DFT results

Calculations on the reaction Si-H* + AlMe3 → Si-Me* + AlHMe2 (ligand's swap with surface hydrogen) on dimerized silicon (100)-(2×1) with one Si–H bond per dimer atom (periodic cell with a 1.18 nm² cross section) with r²SCAN+rVV10 (remark: so low a frequency is only rough) yield a lower bound on the imaginary barrier frequency ω‡ of 180 cm^-1.
With rev-vdW-DF2//r²SCAN+rVV10, we obtain for hydroxylated monoclinic HfO$_{2}$(001) (7.6 bridging OH per nm²) with adsorbed GeH$_{4}$ (undissociated, 0.95 molecules/nm²) (remark: not checked against measurements) a ΔE$_{ads}$ (negative means binding) of -0.26 eV.
With DFT (r2SCAN), we obtain for an O vacancy near the interface of orthorhombic HfO2(100) on amorphous SiO2 (4.4 Å into the amorphous SiO2 from interface 1, at a site bonded to 2 Si, Fermi level at the VBM of orthorhombic HfO2, against O2 molecules) (remark: one site in one model; not converged with the cell's size; not checked against measurements) a defect formation energy E$_{f}$ for q = +2 of -0.78 eV.
With r²SCAN+rVV10, we obtain for one H2 molecule in Sc$_{2}$O$_{3}$ (amorphous) (at one cell's bottleneck, in a ring of 3 Sc and 3 O atoms, centred 1.83 Å from the nearest atom of the undisturbed glass, closest contact H to O 1.87 Å) (remark: not checked against measurements; a learned potential made the glass; bonds of the glass change; for the intact gas, which may also react with the glass) an E$_{a}$ for permeation (highest transition state on the easiest route through the glass vs. the free gas) of 2.03 eV, a percolation barrier for diffusion through the glass, measured from the deepest site of 1.36 eV and a ZPE correction to the activation energy of permeation of 0.21 eV.
Calculations on the reaction O-H* + SiH3(NiPr2) → O-SiH3* + HNiPr2 (first ligand exchange) on low-quartz SiO$_{2}$(10$\bar{1}$0) with 7.6 vicinal silanols per nm² (1.31 nm² slab cell) with transition-state theory on r²SCAN+rVV10 (remark: this method missed its lab check on barriers) yield a lg(k/s⁻¹), intermediate → TS, at 100 °C of 11.4, a lg(k/s⁻¹), intermediate → TS, at 200 °C of 11.7, a lg(k/s⁻¹), intermediate → TS, at 300 °C of 11.9 and a lg(k/s⁻¹), intermediate → TS, at 400 °C of 12.0.
With LAK ΔSCF on r²SCAN geometries, we obtain for an O atom (neighbours Ga at 1.82 Å (which has 4 O), Ga at 1.85 Å (4 O), Ga at 1.91 Å (4 O); 2.44 Å from the defect) at an O vacancy (charge +2; the missing O was bonded to 3 Ga; nearest metals Ga at 2.1 Å, Ga at 2.4 Å, Ga at 3.0 Å, Ga at 3.1 Å and Ga at 3.6 Å) in indium gallium oxide (amorphous, 1 In per 5 Ga) (remark: not checked against measurements; a learned potential made the glass; includes a lasting rearrangement of the glass; without the cell's charged background, about 0.2 eV higher per unit of positive charge) a core-electron binding energy shift ΔCEBE of O 1s from the O mean in the defect-free film of 0.83 eV.
Calculations on a substitutional Mg impurity at the Zn site next to an O vacancy defect in wurtzite zinc oxide (space group No. 186) (spin magnetic moments of 0 and 1 μB in charge states +2 and +1, respectively) with HSE06 + one-dimensional multiphonon theory (remark: one charge is never the lowest (negative U); the pair isn't bound at some charges; other routes probably dominate; such values missed their lab check badly, and real capture can be far faster) yield a direct nonradiative multiphonon hole capture cross section at room temperature, initial charge state +1 of 3.3e-23 cm², a direct nonradiative multiphonon hole capture cross section at T = 450 K, initial charge state +1 of 2e-22 cm², a C$_{p}$ (300 K, direct multiphonon capture, defect charge q = +1 before capture) of 3e-16 cm³/s and an E$_{a}$(σ$_{p}$) near 300 K, q = +1 before capture of 0.13 eV.
With HSE06 ΔSCF on r²SCAN geometries, we obtain for a Ga atom (neighbours O at 1.85, 1.86 and 1.93 Å; H at 1.58 Å; nearest metal In at 3.05 Å; 1.58 Å from the defect) at an O vacancy holding one H (charge +1; as H on metal; the missing O was bonded to 2 In and 1 Ga; nearest metals Ga at 1.8 Å, In at 2.5 Å, In at 2.5 Å, Zn at 3.2 Å and In at 3.6 Å) in amorphous In-Ga-Zn oxide (In:Ga:Zn = 5:1:6) (remark: not checked against measurements; a learned potential made the glass; without the cell's charged background, about 0.2 eV higher per unit of positive charge) a core-electron binding energy shift ΔCEBE of Ga 2p from the Ga mean in the defect-free film of 0.11 eV.
With harmonic transition-state theory on RPBE//rev-vdW-DF2, we obtain for the reaction cyclo[CCHCHCH(O)CHCH]* → cyclo[CCCHCH(O)CHCH]* + H* on Ir(100) a decadic logarithm of the forward rate coefficient in s⁻¹ at 200 °C of 9.1, a decadic logarithm of the forward rate coefficient in s⁻¹ at 300 °C of 9.9, a decadic logarithm of the forward rate coefficient in s⁻¹ at 400 °C of 10.4 and a log10 of the reverse rate coefficient in s⁻¹ per surface site at 300 °C, for unit coverages of the reacting species of 7.8.
Calculations on the precursor complex for gas-phase oxidative addition, Ir(Me-amd)(CO) + SiH$_{2}$Cl$_{2}$ → IrH(Me-amd)(SiHCl$_{2}$)(CO) (singlet; Me-amd: N,N'-dimethylacetamidinate) with ωB97X-D3(BJ) yield a r_Si–H (bond cleaved in the reaction) of 1.47 Å, a bond order (Mayer) of the Si–H bond broken on going from reactants to products of 0.93, a d(Ir–Si) for the bond formed by the reaction of 3.57 Å, a MBO(Ir–Si) for the bond formed during the reaction of 0.04, a d(Ir–H) for the bond formed by the reaction of 3.07 Å and a MBO(Ir–H) for the bond formed during the reaction of 0.00.
Calculations on an In atom (bonded to 6 O; to 5 O without the defect; 2.81 Å from the defect) at an O vacancy (charge 0; the missing O was bonded to 4 In; nearest metals In at 1.7 Å, In at 2.4 Å, In at 2.5 Å, In at 2.8 Å and Zn at 3.7 Å) in amorphous In-Zn oxide (In:Zn = 2:1) with DFT (r2SCAN) (remark: such values missed their lab check, which had only other elements; a learned potential made the glass; includes a lasting rearrangement of the glass) yield a quadrupole coupling constant C_Q of ¹¹⁵In of 334 MHz and a η (EFG) of 0.68.
With DD-RSH-CAM, we obtain for an interstitial Li atom in zinc blende cadmium telluride (space group No. 216) a nearest-neighbour distance d$_{NN}$ of Li (neighbour: Te), charge +1 of 2.78 Å.